First-principles data

Calculations on rhombohedral ZrSc2YN4 (#160) with r2SCAN meta-GGA yield a formation energy of -2.1 eV per atom. Calculations on tetragonal In2BaTe4 (#97) with r2SCAN+rVV10 yield a formation energy of -0.9 eV per atom. With DFT (PBEsol), we obtain for trigonal PdTe5 (#164) a formation energy of -0.1 eV per atom. Calculations on NaBeSi2P (P3m1) with r2SCAN meta-GGA yield a formation energy of -0.2 eV per atom. Calculations on CsRaSb (Pnma) with r2SCAN+rVV10 yield a formation energy of -0.9 eV per atom. With r2SCAN+rVV10, we obtain for monoclinic TmAgGe2S4 (#8) a formation energy of -0.9 eV per atom. With r2SCAN meta-GGA, we obtain for cubic RhScH3 (#221) a formation energy of -0.5 eV per atom. With DFT (PBEsol), we obtain for Sr3TcN3 (Cmcm) a formation energy of -0.7 eV per atom. Calculations on triclinic Fr2PoO3 (#2) with r2SCAN meta-GGA yield a formation energy of -1.3 eV per atom. With DFT (PBEsol), we obtain for cubic ordered Ba0.25Sr0.75 (#221) a formation energy of 0.0 eV per atom. With r2SCAN meta-GGA, we obtain for hexagonal CdAgLa (#189) a formation energy of -0.4 eV per atom. Calculations on trigonal ThSmN2Br (#156) with r2SCAN meta-GGA yield a formation energy of -2.0 eV per atom.